orthorhombic AlGa₃PAs₃ (Amm2, #38), +1.6% uniaxial strain parallel to [010]
functional: HSE06@PBE
theoretical Eg^dir: 1.341 eV

orthorhombic Ti₂NbHfO₈ (Pmmm, #47)
functional: GGA-PBE
net magnetization: 0.03 μB/atom

MoTaSe₄, 2D form, uniaxial ΔL/L0 = +2% along the in-plane direction orthogonal to a shortest lattice vector
functional: SCAN
N(E) within ~0.2 eV of EF: 0.486 states/eV per atom

Zr2P2ClBr, sheet, +1% biaxial strain in its plane
functional: HSE
remark: doubtful: the step to a band edge, which was taken from another method's bands, may not hold here
theoretical energy gap: 0.81 eV

cubic AlMn₂Nb (Fm3̄m, #225)
functional: SevenNet-l3i5 (machine-learned potential)
frequency of the lowest Γ-point optical mode (negative values denote imaginary frequencies): 103.9 1/cm

monoclinic Sc₄N₃F₃ (C2, #5), -2% uniaxial strain parallel to [100]
functional: GGA-PBEsol
atomic volume: 12.6 Å³ per atom

tetragonal Al₂BiLuO₆ (P4/mmm, #123), external pressure of 10 GPa
functional: MACE-MPA-0+D3(BJ) (machine-learned potential)
atomic volume: 9.8 Å³ per atom

trigonal TaLi₂O₂ (P3̄m1, #164), shear strain of +4.5% between the [010] and [100] directions
functional: GGA-PBEsol
mean NN distance: 1.895 Å
min. Ta–1NN distance: 2.281 Å
longest Ta bond length in the first coordination shell: 2.329 Å

monoclinic In₄ISe₂S (Cm, #8), external pressure of 4 GPa
functional: DFT-LDA
N(E) within ~0.2 eV of EF: 0.363 states/eV per atom

rhombohedral Ge₃Bi₂Te₆ (R3m, #160), +1.6% biaxial strain parallel to (0001)
functional: rev-vdW-DF2
N(E) within ~0.4 eV of EF: 0.192 states/eV per atom
E_strain: 3.082 meV/atom
mean in-plane stress (negative in compression): 1.040 GPa

tetragonal dibarium titanate (Ba₂TiO₄) (I4/mmm, #139), fixed Eu₂TiO₄ cell
functional: GGA-PBE
theoretical Eg^dir: 1.965 eV

Ta2NbTe6 (Cm), +0.75% biaxial strain in the (100) plane
functional: PBE+D3(BJ)
longest Nb bond length in the first coordination shell: 2.897 Å
perpendicular strain ε⊥ along the (100) normal: -0.746 %

trigonal Sn₂TaS₃Se₃ (P3m1, #156), external pressure of 1 GPa
functional: PBE+D3(BJ)
a-axis length: 3.612 Å
unit-cell edge length c: 17.46 Å
ρ: 6.325 g/cm³
mean NN distance: 2.596 Å
min. Ta–1NN distance: 2.621 Å
longest Ta bond length in the first coordination shell: 2.623 Å

rhombohedral Zn₃Cd₂S₃Te₂ (R3m, #160), +1% biaxial strain parallel to (112̄0)
functional: CHGNet 0.3.0+D3(BJ) (machine-learned potential)
E_strain: 0.649 meV/atom
mean in-plane stress (negative in compression): 0.463 GPa

cubic TiGaO₃ (Pm3̄m, #221)
functional: GGA-PBE
ρ: 4.724 g/cm³
mean NN distance: 2.098 Å
a-axis length: 3.875 Å
mean distance between the gallium site and the 12 closest atoms: 2.740 Å

ScTaO4 (P-4m2), on the lattice of YTaO4
functional: r²SCAN
remark: doubtful
conduction-band effective mass: 0.74 m0